ZrPd6Zn (space group P4/mmm), neutral vacant palladium site (site 2 of 2), 32 atoms/cell by r2SCAN+D3(BJ) → density of states within about 0.4 eV of the Fermi level 0.520 states/eV per atom
BaAg2SiSTe3 (space group Cm) by mBEEF → computed widest gap near the Fermi level 0.990 eV, computed gap between filled and empty levels 0.990 eV
La4In3GaO12 (space group P-1) by TM (remark: doubtful: it includes the strain energy of another functional's geometry) → formation energy -2.7 eV per atom
Y3Cu8Ga (space group Cm), Ta substituting for Y (next to 12 Cu, 1 Ga and 3 Y), 1 in 9 by DFT-r2SCAN → substitution energy 1.9 eV
AlAsSiS (space group P3m1), sheet, 2 layers by HSE06+D3 (remark: doubtful) → ionization energy 6.2 eV
Ca4S3 (space group R-3m), (10-11) surface plane, t_film = 6.8 Å by DFT-HSE06 (remark: doubtful) → work function 3.6 eV
Ca4Mg3 (space group R-3) by DFT (LDA) → density of states within about 0.4 eV of the Fermi level 0.869 states/eV per atom
CuCd6InO8 (space group P-42m), Na substituting for Cd (site 3 of 3), 1 in 12 by PET-OMat-S (machine-learned potential) → substitution energy -0.7 eV
LaRh2P2 (space group P3221), neutral lanthanum self-interstitial, 30 atoms/cell by DFT-PBEsol → density of states within about 0.4 eV of the Fermi level 0.491 states/eV per atom
CaNi2Ga2 (space group I4/mmm), neutral vacant calcium site, 25-atom cell, chemical potentials of the pure elements by DFT-PBEsol → formation energy 3.5 eV
In2Ga4Te5Se, neutral gallium antisite on the indium site (next to 1 Ga, 2 Se and 1 Te) in a sheet, 36 atoms/cell by DFT-PBEsol (remark: doubtful) → electron affinity 3.7 eV
VSnO4 (space group I41md), (1 1 0) surface plane, t_film = 13.9 Å by DFT-PBEsol → density of states within about 0.2 eV of the Fermi level 0.364 states/eV per atom, spin polarisation near the Fermi level 77.83 %, largest spin moment on one atom 0.884 μB
MgNi2P2 (space group I4/mmm), copper on the nickel site, on 1 of 10 sublattice sites by DFT-r2SCAN → substitution energy 0.9 eV
Ag4In (space group R-3m), (10-11) surface plane, t_film = 7.7 Å by r2SCAN+D3(BJ) (remark: doubtful: it includes the strain energy of another functional's geometry) → surface energy 1.0 J/m²
Mg3Ag2Ga4Al2 (space group P-3m1), (0001) surface plane, t_film = 12.2 Å by DFT-PBEsol → surface energy 0.8 J/m²
Ti2Pt2GaSb (space group I-42d) by DFT-r2SCAN → hole mass (harmonic mean over directions) 0.776 m_e
Ca3Zn2As4 (space group C2/m) by DFT-r2SCAN → volume 22 Å³ per atom
LiBa2RuO6 (space group Fm-3m), (1 1 0) surface plane, t_film = 5.6 Å by r2SCAN+D3(BJ)-ATM → largest spin moment on one atom 0.507 μB
enargite-type Cu3SbS4 by optPBE-vdW (remark: doubtful: the average over energy may be far from the value at the Fermi level itself, and can even change the other way) → density of states within about 0.4 eV of the Fermi level 0.271 states/eV per atom
KAuTe2 (space group P4/mbm) by PET-OMAD-S (machine-learned potential) → volume 32 Å³ per atom
WCo3 (space group Pmmn), (1 0 0) surface plane, t_film = 6.1 Å by DFT-r2SCAN → surface energy 2.8 J/m²
CaBi2SnO6 (space group R3), gallium on the tin site, on 1 of 4 sublattice sites by DFT-r2SCAN → lattice constant a 5.842 Å, lattice constant c 14.77 Å, mean distance from the doped site to its 6 nearest neighbours 2.039 Å, change in volume per atom -1.859 %
Ba2CuO4 (space group I4/mmm) by DFT-PBEsol (remark: doubtful: the average over energy may be far from the value at the Fermi level itself, and can even change the other way) → density of states within about 0.4 eV of the Fermi level 0.642 states/eV per atom
YPd5Al2 (space group I4/mmm), (1 0 0) surface plane, t_film = 4.1 Å by DFT-HSE06 → computed band gap 0.0 eV